formula  symmetry  theory  mean atomic volume [Å³/atom]
ordered In₀.₂₅Sc₀.₇₅N  R3m, #160  DFT-PBEsol  15